Computed values

formula	system	method	remark	O 1s binding energy shift in the initial-state approximation, relative to the O mean in the pristine film [eV]	defect-induced initial-state shift in the O 1s binding energy of the same atom [eV]
amorphous indium-zinc oxide (1:5 In:Zn)	O atom (bonded to 1 In and 3 Zn; 2.81 Å from the defect) at an O vacancy (charge 0; the missing O was bonded to 2 In and 2 Zn; nearest metals In at 1.5 Å, Zn at 2.0 Å, In at 2.5 Å, Zn at 2.5 Å and Zn at 3.3 Å)	DFT (r2SCAN)	not checked against measurements; a learned potential made the glass; includes a lasting rearrangement of the glass; with the core hole its sign may differ	-0.14	0.29